{"formula": "a-SiO2 (4.1 OH/nm²)", "case": "bis(ethylbenzene)molybdenum adsorbed, 1.45 nm² cell, gas at 10 Pa", "xc": "transition-state theory on ωB97M-V//r²SCAN+rVV10", "remark": "not checked against measurements; one patch of a glass that a learned potential made; the slab has a lower form", "log10 of the equilibrium fractional coverage by the intact molecule, ignoring reactions (250 °C)": -2.7}